## rhombohedral SnInO2 (space group R-3m)
r2SCAN+rVV10 results
formation energy from the elements: -1.46 eV atom⁻¹

## FeNi5Al2 (space group P4/mmm)
r2SCAN results
formation energy from the elements: -0.38 eV atom⁻¹

## InV2O6 (space group C2/m)
r2SCAN+rVV10 results
formation energy from the elements: -2.41 eV atom⁻¹

## NaPd2Te3 (space group P-3m1)
r2SCAN+rVV10 results
formation energy from the elements: -0.51 eV atom⁻¹

## monoclinic CaSrN2 (space group C2/m)
r2SCAN results
formation energy from the elements: -0.78 eV atom⁻¹

## monoclinic Ta3Y2Si4 (space group P2_1/c)
r2SCAN results
formation energy from the elements: -0.81 eV atom⁻¹

## Sr4BiTaV6O22 (space group P1)
r2SCAN results
formation energy from the elements: -2.81 eV atom⁻¹

## double perovskite BiNdSr2O6
r2SCAN+rVV10 results
formation energy from the elements: -2.65 eV atom⁻¹

## enargite-type Cu3PSe4
r2SCAN+rVV10 results
formation energy from the elements: -0.20 eV atom⁻¹

## triclinic CuLu3O6 (space group P-1)
r2SCAN+U results
formation energy from the elements: -3.10 eV atom⁻¹

## Cr5Te4Se4 (space group C2/m)
r2SCAN results
formation energy from the elements: -0.60 eV atom⁻¹

## trigonal GaCr5 (space group P-3m1)
r2SCAN results
formation energy from the elements: -0.04 eV atom⁻¹

## AuCu3-type UGe3
r2SCAN results
formation energy from the elements: -0.32 eV atom⁻¹
expt.: formation enthalpy = -25.5 kcal/mol (298 K)

## rhombohedral GaScZnO4 (space group R3m)
HSE06 results
formation energy from the elements: -2.47 eV atom⁻¹

## orthorhombic Os3Mn5 (space group Amm2), without spin polarization
r2SCAN results
formation energy from the elements: 0.29 eV atom⁻¹

## rhombohedral ScMg2SbO6 (space group R3)
r2SCAN results
formation energy from the elements: -2.75 eV atom⁻¹